Calculated properties

Crystal; Symmetry; Case; Theory; Remark; Result
Ti3Ru(010) surface; Immm, orthorhombic; 6.7 Å film; DFT-r2SCAN; -; near-Fermi-level density of states (DOS, window half-width ≈ 0.2 eV) 1.319 states/eV per atom
SrMgAu2Ga2; P-3m1, trigonal; -; r2SCAN+SOC; -; near-Fermi-level density of states (DOS, window half-width ≈ 0.2 eV) 0.336 states/eV per atom
AgCu3Al2(11-20) surface; P3m1, trigonal; 6.9 Å film; DFT-r2SCAN; doubtful; near-Fermi-level density of states (DOS, window half-width ≈ 0.2 eV) 0.324 states/eV per atom
Ru2Co(11-20) surface; P-6m2, hexagonal; 6.6 Å film; DFT-r2SCAN; -; "near-Fermi-level density of states (DOS, window half-width ≈ 0.2 eV) 1.038 states/eV per atom; spin polarization near the Fermi level 1.86 %; maximum spin magnetic moment on a single atom 2.133 μ_B"
Pt2Cu; -; (0001) slab, about 13 Å thick, with Ni for the outermost Pt; DFT (LDA); doubtful; near-Fermi-level density of states (DOS, window half-width ≈ 0.2 eV) 1.588 states/eV per atom
Co2Sb3; R-3c; (10-11) surface, 10.5 Å film; DFT-PBEsol; -; near-Fermi-level density of states (DOS, window half-width ≈ 0.2 eV) 0.889 states/eV per atom
Ta5W(010) surface; Cmmm, orthorhombic; 6.9 Å film; DFT-PBEsol; -; near-Fermi-level density of states (DOS, window half-width ≈ 0.2 eV) 1.198 states/eV per atom
Zr2Ti2CrN5(110) surface; I4mm, tetragonal; 8.7 Å film; DFT-PBEsol; not the ground state; "near-Fermi-level density of states (DOS, window half-width ≈ 0.2 eV) 0.358 states/eV per atom; spin polarization near the Fermi level -11.01 %; maximum spin magnetic moment on a single atom 2.583 μ_B"
La2YNi2B2N3(100) surface; I4/mmm, tetragonal; 5.5 Å film; DFT-PBEsol; doubtful; near-Fermi-level density of states (DOS, window half-width ≈ 0.2 eV) 0.474 states/eV per atom
AgCu5Zn4; P4/mmm, tetragonal; -; DFT-r2SCAN; -; near-Fermi-level density of states (DOS, window half-width ≈ 0.2 eV) 0.253 states/eV per atom
Sc5MnCu4; P4/mmm; (110) surface, 4.5 Å film; DFT-r2SCAN; -; "near-Fermi-level density of states (DOS, window half-width ≈ 0.2 eV) 0.842 states/eV per atom; spin polarization near the Fermi level -12.27 %; maximum spin magnetic moment on a single atom 3.698 μ_B"
MgScCu2; -; (10-10) slab, about 11 Å thick (on the ordered crystal's own axes), with Au for the outermost Cu; DFT-PBEsol; -; near-Fermi-level density of states (DOS, window half-width ≈ 0.2 eV) 0.721 states/eV per atom